First-principles data

A15 Mo3Al (space group Pm-3n) / EAM (force field) (remark: without LO-TO splitting) / maximum zone-center phonon frequency (no LO-TO splitting): 324 cm-1